{"compound": "electron-attachment-induced cleavage of vapor-phase Re(O)H into neutral ReO and the atomic hydrogen anion", "method": "B2GP-PLYP-D3(BJ)//ωB97X-D3(BJ)", "remark": "not checked against measurements; a ground state's spin is unsure; lacks the spin-orbit correction", "thermochemical threshold at 0 K [eV]": 2.59}